{"formula": "RuRh3", "sg": "P63/mmc", "xc": "HISS+SOC", "density of states within about 0.2 eV of the Fermi level [states/eV per atom]": 1.052}
{"formula": "titanium vanadium carbide (Ti₃VC₂)", "sg": "R3̄m, rhombohedral", "xc": "PBEsol", "density of states within about 0.4 eV of the Fermi level [states/eV per atom]": 0.680, "shear modulus (Hill average) [GPa]": 69.97, "Young's modulus (Hill average) [GPa]": 183.4, "elastic constant C11 [GPa]": 335.6, "elastic constant C12 [GPa]": 99.54, "elastic constant C13 [GPa]": 84.64}
{"formula": "K2NaI2Br", "sg": "Immm", "xc": "HSE06", "volume [Å³/atom]": 39.4}
{"formula": "intermetallic Ca₂Zn₂In", "sg": "Immm, orthorhombic", "xc": "HSE06", "volume [Å³/atom]": 25.0}